{"formula": "magnesium thioaluminate (MgAl2S4)", "sg": "Pnma", "case": "scandium at the magnesium position", "xc": "r2SCAN with HSE06 band edges", "remark": "further charges may be stable", "unpaired electron count at charge +1": 0.00, "unpaired electron count at charge 0": 1}
{"formula": "burpalite (CaF2Na2O7Si2Zr)", "case": "fluorine monovacancy, site multiplicity 4, Wyckoff letter e, coordinates 0.13 0.61 0.52", "xc": "r2SCAN with HSE06 band edges", "remark": "further charges may be stable", "unpaired electron count at charge +1": 0.00, "unpaired electron count at charge 0": 1}
{"formula": "BaSc2Si3O10", "sg": "P21/m", "case": "K on Ba's site", "xc": "r2SCAN with HSE06 band edges", "remark": "further charges may be stable", "unpaired electron count at charge 0": 1, "unpaired electron count at charge -1": 0.00}
{"formula": "cobalt diphosphide (CoP2)", "sg": "P21/c", "case": "carbon at the phosphorus position, site multiplicity 4, Wyckoff letter e, coordinates 0.16 0.13 0.82", "xc": "r2SCAN with HSE06 band edges", "remark": "further charges may be stable", "unpaired electron count at charge 0": 1, "unpaired electron count at charge -1": 0.00}
{"formula": "molybdenum ditelluride (MoTe2)", "sg": "P-6m2", "case": "tantalum at the molybdenum position, 2h position, fractional coordinates 1/3, 2/3, 0.32", "xc": "r2SCAN+rVV10 with HSE06 band edges", "unpaired electron count at charge 0": 1, "unpaired electron count at charge -1": 0.00}
{"formula": "4H-silicon carbide", "case": "interstitial cobalt", "xc": "r2SCAN with HSE06 band edges", "unpaired electron count at charge +3": 0.00, "unpaired electron count at charge +2": 1, "unpaired electron count at charge +1": 2, "unpaired electron count at charge 0": 1, "unpaired electron count at charge -1": 0.00}
{"formula": "olivine-type GeMg2Se4", "case": "antimony at the germanium position", "xc": "r2SCAN with HSE06 band edges", "unpaired electron count at charge +1": 0.00, "unpaired electron count at charge 0": 1, "unpaired electron count at charge -1": 0.00}
{"formula": "ZnGa3ON3", "sg": "P1", "case": "Ga vacancy, site 1a at 0.5 0.0 0.51", "xc": "r2SCAN with HSE06 band edges", "remark": "further charges may be stable", "unpaired electron count at charge +3": 0.00, "unpaired electron count at charge +1": 0.00, "unpaired electron count at charge 0": 1, "unpaired electron count at charge -1": 2, "unpaired electron count at charge -2": 1}
{"formula": "magnesium mercury telluride Mg3HgTe4", "sg": "P-43m", "case": "tellurium antisite on the mercury site", "xc": "r2SCAN+rVV10 with HSE06 band edges", "remark": "further charges may be stable", "unpaired electron count at charge +2": 0.00, "unpaired electron count at charge +1": 1, "unpaired electron count at charge 0": 0.00, "unpaired electron count at charge -2": 0.00}
{"formula": "Ga7BN8", "sg": "Cm", "case": "interstitial Ga", "xc": "r2SCAN with HSE06 band edges", "remark": "further charges may be stable", "unpaired electron count at charge +3": 0.00, "unpaired electron count at charge +2": 1, "unpaired electron count at charge +1": 0.00}
{"formula": "NaO8PrSe2", "sg": "P-1", "case": "oxygen monovacancy, on the 2i (0.44, 0.41, 0.18) site", "xc": "r2SCAN with HSE06 band edges", "remark": "further charges may be stable", "unpaired electron count at charge +2": 0.00, "unpaired electron count at charge +1": 1, "unpaired electron count at charge 0": 0.00}
{"formula": "rubidium selenide Rb2Se2", "sg": "P-62m", "case": "phosphorus at the selenium position, site multiplicity 2, Wyckoff letter e, coordinates 0 0 0.3", "xc": "r2SCAN+rVV10 with HSE06 band edges", "unpaired electron count at charge 0": 1, "unpaired electron count at charge -1": 0.00}